Computed values

| formula | space group | case | method | remark | result |
|---|---|---|---|---|---|
| Ti₂IrNiSi₂ | P2₁/m, no. 11 | ε_[001] = +0.75%, uniaxial | r2SCAN meta-GGA | - | ΔE vs. the undeformed cell 0.514 meV/atom; uniaxial stress (tension positive) 1.911 GPa |
| Pt₄Ni₂CuAgAl₈ | Imm2, no. 44 | (001) plane strained biaxially by +3%, remaining dimensions unchanged | GGA-PBE | doubtful | ΔE vs. the undeformed cell 23.85 meV/atom |
| Zr₂CSn MAX phase | - | ε_[112̄0] = +0.8%, uniaxial | PET-MAD-S 1.6 (machine-learned potential) | - | ΔE vs. the undeformed cell 0.628 meV/atom; uniaxial stress (tension positive) 1.419 GPa |
| Mg₂SO | P4/mmm, no. 123 | (001) plane strained biaxially by +1%, remaining dimensions unchanged | BLYP | - | ΔE vs. the undeformed cell 1.950 meV/atom; average in-plane stress (tensile positive) 2.065 GPa |
| Ga3AlN4 | P-43m | -1% uniaxial strain along [111] | PET-OMAD-S (machine-learned potential) | - | ΔE vs. the undeformed cell 1.256 meV/atom; uniaxial stress (tension positive) -3.538 GPa |
| fluorite-type SrCl2 | Fm-3m | +2.25% shear strain between [110] and [001] | GGA-PBE | - | ΔE vs. the undeformed cell 0.402 meV/atom; shear stress component 0.193 GPa |
| Ti₂CN | R3̄m, no. 166 | +2% (0001) biaxial strain | GFN1-xTB (tight binding) | - | ΔE vs. the undeformed cell 10.68 meV/atom; average in-plane stress (tensile positive) 8.469 GPa |
| Cs₂Sn₂Cl₃Br₃ | P4̄m2, no. 115 | ε_[100] = +3.6%, uniaxial | GGA-PBE | - | ΔE vs. the undeformed cell 5.645 meV/atom; uniaxial stress (tension positive) 1.266 GPa |
| ScPb2NbO6 | Pmm2 | -2% biaxial strain in the (010) plane | MACE-MPA-0 (machine-learned potential) | - | ΔE vs. the undeformed cell 6.926 meV/atom; average in-plane stress (tensile positive) -4.024 GPa |
| YSc₂InN₄ | I4/mmm, no. 139 | under +2.25% shear between [110] and [001] | r2SCAN meta-GGA | - | ΔE vs. the undeformed cell 2.736 meV/atom; shear stress component 3.046 GPa |
| Sr2FeO3F | P4/nmm | +0.5% biaxial strain in the (001) plane | MACE-MPA-0 (machine-learned potential) | - | ΔE vs. the undeformed cell 0.404 meV/atom; average in-plane stress (tensile positive) 0.877 GPa |
| ZnTlGaO₄ | R3m, no. 160 | ε_[112̄0] = -2%, uniaxial | GGA-PBE | - | ΔE vs. the undeformed cell 1.953 meV/atom; uniaxial stress (tension positive) -2.474 GPa |